ZrNiCd (Cmcm) by PBEsol, harmonic -> lowest optical phonon at Γ (negative if imaginary) by PBEsol 78 cm⁻¹, highest phonon at Γ without the LO shift by PBEsol 250 cm⁻¹, lowest phonon among the waves that double the cell (negative if imaginary) by PBEsol -28 cm⁻¹, most imaginary phonon (negative, or 0 if there is none) by PBEsol -28 cm⁻¹, top of the phonon spectrum by PBEsol 273 cm⁻¹
cristobalite-type boron phosphate (I-4, tetragonal) by HSE06 -> calculated least direct gap 9.76 eV
InSe2TlY4(10-10) slab (P-6m2, hexagonal) by RPBE -> adsorption energy of N by RPBE -1.01 eV
InSe3Sn(0001) slab (P-31m, trigonal) by r2SCAN+rVV10 -> ionization energy 5.84 eV